Computed values

| formula | system | functional | remark | result |
|---|---|---|---|---|
| reaction RuCp(CO)2* → Ru(CO)2* + (Cp)* on Ru(0001) | - | optB88-vdW//rev-vdW-DF2 | this method puts whole depositions too far uphill | reaction energy (each species adsorbed separately) -0.08 eV |
| diethylzinc on clean Al(111) | not dissociated, surface concentration 0.91E14 cm-2 | r2SCAN+rVV10 | at best metastable, as a reacted form is lower in r2SCAN+rVV10; some Bader basins are ill defined | net Bader charge on the adsorbate -0.53 e |